[r2SCAN] monoclinic NaHSeO4 [P2_1/c, monoclinic]: calculated band gap = 4.41 eV